First-principles data

Compound; Symmetry; Case; Theory; Remark; Work function φ [eV]; lab value
inverse Heusler Mn2CoSi; F-43m; (110) surface, 4.0 Å film; r2SCAN; -; 4.24; -
TiVGe2Si2; F222; (110) surface, 10.3 Å film; LDA; -; 4.37; -
Co; -; (111) thin film, about 8 Å thick; MS2; -; 4.93; -
Mn3 Sn1(0001) surface; P6_3/mmc; 6.4 Å film; PBEsol; -; 4.54; -
3R-Nb2CS2; -; 2D slab, 2 layers; rev-vdW-DF2; doubtful; 5.78; -
In1 Sb1; -; (100) thin film, about 12 Å thick, with N for the outermost Sb; r2SCAN; doubtful; 4.52; -
Al2 Cu1 S4; R3m; 2D slab, 2 layers; PBE+D3(BJ); doubtful; 6.61; -
CuAl2-type Zr2Ni(101) surface; -; 8.2 Å film; PBE; -; 3.51; -
Al4 Mo1 Ru1(100) surface; Cmmm; 6.8 Å film; r2SCAN+rVV10; -; 4.47; -
Al1 In1 N2(11-20) surface; R-3m; 9.2 Å film; LDA; -; 4.75; -
LuNi2B2C; I4/mmm; (100) surface, 6.9 Å film; PBE; -; 4.04; -
anti-CdI2-type Ti2O(10-10) surface; -; 15.3 Å film; PBE; -; 3.63; -
C2 Ge1 Si2 Sn1(100) surface; I-4m2; 5.3 Å film; r2SCAN; -; 5.05; -
YAuSn; P63mc; (10-10) surface, 16.3 Å film; PBE; -; 4.49; -
Ag1 Ti3(111) surface; Pm-3m; 4.7 Å film; PBEsol; -; 4.22; -
Ir3 Mo1(111) surface; Pm-3m; 11.1 Å film; PBEsol; -; 5.44; -
3R-MoSSe; R3m; sheet, 4 layers; LDA; doubtful; 5.76; -
C54 TiGe2(001) surface; Fddd; 8.7 Å film; r2SCAN; -; 4.17; -
As1 Ni2 P1(010) surface; C2/m; 3.5 Å film; PBEsol; -; 4.81; -
1T-TiSe2; -; 2D slab, 3 layers; PBEsol; -; 5.41; -
Y2Te2Se; -; Sb substituting for Te in a sheet, 1 in 14; r2SCAN+D3(BJ)-ATM; -; 5.69; -
Re2 Y1(10-10) surface; P6_3/mmc; 4.7 Å film; AM05; -; 2.40; -
Ge1 Pt2 Si1(100) surface; Pmn2_1; 3.6 Å film; LDA; -; 5.05; -
N1 V1(10-10) surface; P6_3/mmc; 9.5 Å film; r2SCAN; -; 4.23; N1 V1 (Fm-3m): work function = 3.56 eV
Al3 Co1 Cu1(11-20) surface; P3m1; 8.1 Å film; LDA; -; 4.84; -
Fe1 Sc1 Ta1(110) surface; Fmmm; 9.0 Å film; PBEsol; doubtful; 3.75; -
C2 Mo1 Ti1(11-20) surface; R-3m; 7.6 Å film; PBEsol; -; 4.12; -
Li4SrN2; I41/amd; (110) surface, 6.7 Å film; PBEsol; -; 3.10; -
GaAl3; -; (100) film, about 13 Å thick ({211} on the underlying cubic axes); PBE; -; 4.15; -
marcasite-type RuTe2(100) surface; -; 13.4 Å film; HSEsol; -; 4.98; -
Co1 Pd1; -; (001) thin film, about 9 Å thick ({311} on the underlying cubic axes), with Rh for the outermost Pd; PBEsol; -; 4.87; -
Ge1 Ni1 Pd1 Si1; -; (010) thin film, about 12 Å thick (on the ordered crystal's own axes), with Pt for the outermost Ge; r2SCAN; -; 4.94; -